Simulation summary

crystal; symmetry; functional; calculated SOC-corrected minimum direct gap [eV]; experiment
Bi₂La₂O₁₂Ti₃; Fmm2, orthorhombic; DFT (r2SCAN); 2.67; -
Ag₂S₂SnTe; Cmc2₁, orthorhombic; r2SCAN+rVV10; 0.50; -
Bi₂F₁₂Mg; P1̄, triclinic; r2SCAN+rVV10; 3.19; -
P₂S₆Sn₂; Pc, monoclinic; DFT (r2SCAN); 2.42; -
Au₂BaS₃SeSn; P1, triclinic; r2SCAN+rVV10; 1.19; -
MgZnTe2; R3m; r2SCAN+rVV10; 1.62; -
K2PtSe2; Immm; r2SCAN+rVV10; 1.69; -
CaSeSrTe; R3m, rhombohedral; r2SCAN+rVV10; 2.68; -
Ba₂CdO₆W; C2/m, monoclinic; DFT (r2SCAN); 3.62; -
In₂Te₅; C2/m, monoclinic; r2SCAN+rVV10; 1.14; -
O₃W; Im3̄, cubic; DFT (r2SCAN); 1.11; O3W (P21/c): smallest direct gap = 3.5 eV (direct optical gap, photoelectrochemical)